Crystal; Space group; System; Theory; Remark; Result
CdHgSTe3Zn2; No. 38; -; PBEsol; -; incompressibility 50 GPa
ClOTl; No. 59; isolated sheet, 1 monolayer; r2SCAN+D3(BJ); -; E_vac − E_VBM 7.8 eV
GaAl2As2Sb; Imm2; neutral Al-on-Sb antisite, 30-atom cell, from the pure elements; optB88-vdW; doubtful: it includes the strain energy of another functional's geometry; E_form 1.8 eV
AuCs3Ge4(100) surface; No. 59; 7.1 Å slab; HSE06; -; "average nearest-neighbor distance 2.881 Å; film thickness (nucleus to nucleus) 5.011 Å; minimum nearest-neighbour distance 2.525 Å"
AgF2Rb(10-10) surface; No. 166; 5.9 Å slab; r2SCAN; -; E_vac − E_CBM 3.2 eV
Ge2N2O; No. 8; As_Ge, 1/12 substitution; PBEsol; doubtful: it relaxed to a cell whose proportions differ from the given one's by over 8%; "net magnetic moment of the simulation cell (spin only) 1 μ_B; maximum spin magnetic moment on a single atom 0.209 μ_B"
CaCu2Si(11-20) surface; No. 166; 4.1 Å slab; HSE06; doubtful; calculated energy band gap 0.4 eV
B4MoTa3W4; No. 38; -; HSE12s+SOC; -; calculated energy band gap 0.0 eV
HgBi2; P-3m1; (11-20) surface, 9.0 Å film; HSE06; -; E_vac − E_CBM 3.5 eV
Co2Si-type Pd2Sn; -; Ga_Sn, 1/8 substitution; HSE06; -; substitution energy -0.3 eV
AgAl6NiRu2; No. 5; Hg_Al (site 4 of 6), 1/18 substitution; HSE06; doubtful: it includes the strain energy of another functional's geometry; substitution energy 2.0 eV
BiIn2LiSSe; No. 44; -; r2SCAN; -; "density 5.371 g cm⁻³; average nearest-neighbor distance 2.599 Å; avg. distance from Se to its 4 NNs 2.611 Å; avg. distance from S to its 4 NNs 2.524 Å"
KAu3Sn3; Pmmn; (010) surface, 11.5 Å film; TM; doubtful: it includes the strain energy of another functional's geometry; E_surf 0.7 J m⁻²
Cr7V; No. 139; -; PBEsol; -; V/N 11 Å^3/atom
L12 Co3Ti; -; -; r2SCAN+rVV10; doubtful; "D(E) averaged from about 0.2 eV below to about 0.2 eV above E_F 0.816 states/eV per atom; Fermi velocity averaged over the Fermi surface 2.817 10⁵ m/s; spin polarization around the Fermi energy -92.72 %; maximum spin magnetic moment on a single atom 1.286 μ_B"
high-pressure clinoenstatite (MgO3Si); No. 15; H_O (4-fold site), 1/24 substitution; r2SCAN+D3(BJ); doubtful: it includes the strain energy of another functional's geometry; substitution energy 7.8 eV
Pt2SSe2SnTe3; No. 8; -; HSE03; -; calculated energy band gap 0.0 eV
Al3Ru2; No. 139; Fe_Al (next to 6 Al and 8 Ru), 1/15 substitution; HSE06; doubtful: it includes the strain energy of another functional's geometry; substitution energy 1.4 eV
TaV2Mn3; P4/mmm; (101) surface, 8.3 Å film; r2SCAN; -; vacuum work function 4.0 eV
Mg2Cd3S4Te; R3m; -; r2SCAN+rVV10; -; directionally averaged hole effective mass (harmonic mean) 0.477 m_0
Zr2FePtSb2; I-42d; neutral Fe-on-Pt antisite, 24-atom cell, from the pure elements; SCAN; doubtful: it includes the strain energy of another functional's geometry; E_form 2.7 eV
CGaMo2 MAX phase; No. 194; Pd_Ga, 1/8 substitution; PET-OMat-S (machine-learned potential); -; substitution energy 0.5 eV
ordered Cd0.125Zn0.875S; No. 6; -; HSE06; -; "calculated largest E_g near the Fermi energy 3.058 eV; calculated energy gap between occupied and unoccupied states 3.058 eV"
GaGe4Rh3Y2; No. 115; -; HSE06; -; D(E) averaged from about 0.4 eV below to about 0.4 eV above E_F 0.356 states/eV per atom
AuBi2Sb(10-10) surface; No. 166; 3.7 Å slab; PBEsol; doubtful; D(E) averaged from about 0.2 eV below to about 0.2 eV above E_F 0.396 states/eV per atom
BMg2Pd2Pt4(101) surface; No. 139; 18.6 Å slab; HSE06; -; vacuum work function 4.8 eV
Li2TlAsS4; I-42m; -; PBEsol; -; "C44 11.78 GPa; ν_VRH 0.301; longitudinal sound speed in the polycrystalline material 3.523 km/s; shear sound speed (polycrystalline) 1.880 km/s; Debye temperature derived from elastic moduli 224.4 K"
GeTaY(100) surface; No. 129; 4.0 Å slab; HSE06; -; calculated energy band gap 0.0 eV
gahnite (Al2O4Zn); -; Ir_Al, 1/8 substitution; LDA; doubtful: it includes the strain energy of another functional's geometry; substitution energy 6.9 eV
CuIr2La2; No. 12; Ba_La, 1/12 substitution; r2SCAN+SOC; doubtful: it includes the strain energy of another functional's geometry; substitution energy 1.4 eV
CaPZr(100) surface; No. 129; 14.4 Å slab; MGGAC; -; D(E) averaged from about 0.2 eV below to about 0.2 eV above E_F 0.522 states/eV per atom
ZnWO4; P2/c; Co substituting for Zn, 1 in 8; HSE06; -; "a 4.693 Å; cell parameter along the b axis 5.745 Å; lattice parameter c 4.912 Å; mean dopant–neighbour distance over the 6 closest atoms 2.107 Å; relative change in volume per atom -0.066 %"